First-principles data

Formula, Symmetry, System, experimental value, Functional, Result
rocksalt titanium(III) nitride, Fm-3m, "point defect V_Ti⁰, 32-atom cell", -, PBE, average outward displacement of the defect's nearest neighbors 0.041 Å; maximum host-atom displacement 0.062 Å
tetragonal ordered Sc0.75In0.25N, I4/mmm, "point defect V_In⁰, 32-atom cell", -, r²SCAN, average outward displacement of the defect's nearest neighbors 0.077 Å; maximum host-atom displacement 0.084 Å
monoclinic Ga3Al2BAsSb5, Cm, -, -, LDA, volume per atom 25.1 Å^3/atom
(010)-oriented monoclinic GaAlB2N4 surface, Cm, 5.7 Å film, -, PBE+D3(BJ), ionization potential (IP) 5.42 eV
monoclinic RbCd4P3, C2/m, -, -, PBE, volume per atom 26.0 Å^3/atom
(100)-oriented rutile titanium(IV) oxide surface, -, 11.5 Å film, "TiO2 (rutile, P42/mnm): mean surface energy = 2.2 J/m² (calorimetry)", PBEsol, E_surf 0.87 J m-2
tetragonal LiFeO2 (lithium iron dioxide), I41/amd, -, -, rigid-ion Morse (force field), volume per atom 8.4 Å^3/atom
(110)-oriented cubic Na2PtH6 surface, Fm-3m, 7.7 Å film, -, HSE06@PBE, theoretical minimum direct energy gap 4.778 eV